Simulation summary

La₂NiTiO₆ (P-1, triclinic) by r²SCAN+U (remark: without LO-TO splitting) -> highest zone-center phonon frequency 737 cm⁻¹